Calculated properties

| Compound | Space group | System | Theory | Remark | Result |
|---|---|---|---|---|---|
| Sc3AsTe3 | P21/m | Sb substituting for As, 1 in 4 | HSE | - | electronic DOS in a window of about ±0.4 eV centered on the Fermi energy 0.090 states/eV per atom |
| CuAg3Nb4O12 | P1 | - | SG4 | doubtful: it includes the strain energy of another functional's geometry | energy of mixing ΔE_mix (reference states: CuNbO3 and AgNbO3, both in space group P21/c) 16.14 meV atom⁻¹ |
| scandium titanium manganese silicide Sc2TiMnSi2 | P-4m2 | (001) slab, t_film = 14.1 Å | GGA-PBEsol | - | electronic DOS in a window of about ±0.2 eV centered on the Fermi energy 0.875 states/eV per atom; spin polarization P close to the Fermi level -7.06 %; maximum local spin moment 1.594 μ_B |
| Ba2Pt6GeAs | R-3m | - | HSE | - | electronic DOS in a window of about ±0.2 eV centered on the Fermi energy 0.346 states/eV per atom |
| magnesium lead selenide MgPb4Se5 | C2/m | (100) slab, t_film = 18.3 Å | HSE | - | surface formation energy 0.3 J/m2 |
| cesium manganese bromide Cs2MnBr6 | Fm-3m | - | r²SCAN | - | a 10.75 Å |
| nickel zinc antimonide Ni9Zn2Sb | P4/mmm | Pb_Sb defect, substitution level 1/4 | GGA-PBEsol | - | electronic DOS in a window of about ±0.4 eV centered on the Fermi energy 1.088 states/eV per atom; spin polarization P close to the Fermi level -29.94 %; net spin magnetisation per cell 9.931 μ_B; maximum local spin moment 0.430 μ_B |
| Ca2Ni2Ge | - | (100) film, about 9 Å thick (on the ordered crystal's own axes), with Ba for the outermost Ca | vdW-DF-cx | - | electronic DOS in a window of about ±0.2 eV centered on the Fermi energy 0.653 states/eV per atom |
| HfIrGe | P63mc | - | PET-OMat-S (machine-learned potential) | - | min. optical phonon freq. at Γ (imag. as negative) 71.62 cm^-1 |
| B2 PdCu | Pm-3m | Rh substituting for Cu, 1 in 16 | r²SCAN | - | energy of substitution 1.1 eV |
| Ir3CoSb4P4 | P1 | - | AK13 | - | harmonic mean of the directional hole effective masses 0.340 m_e |
| niobium iron boride NbFeB4 | P6/mmm | neutral V_Fe defect, 24-atom supercell | r2SCAN+rVV10 | - | electronic DOS in a window of about ±0.4 eV centered on the Fermi energy 0.316 states/eV per atom |
| Cu2Sb2Se5 | C2/m | - | r2SCAN+D3(BJ) | - | calculated band gap Eg 0.0 eV |
| Nb5B2As | Fmmm | neutral V_Nb defect (3-fold site), 32-atom supercell | HSE | - | electronic DOS in a window of about ±0.4 eV centered on the Fermi energy 0.289 states/eV per atom |
| barium lanthanum manganese sulfide BaLaMn2S5 | P4/mmm | - | r2SCAN+rVV10 | not the ground state | electronic DOS in a window of about ±0.4 eV centered on the Fermi energy 0.154 states/eV per atom; spin polarization P close to the Fermi level 97.03 %; maximum local spin moment 4.072 μ_B |
| (110) intermetallic Ti2W surface | I4/mmm | t_film = 9.0 Å | optB88-vdW | doubtful: it includes the strain energy of another functional's geometry | surface formation energy 2.2 J/m2 |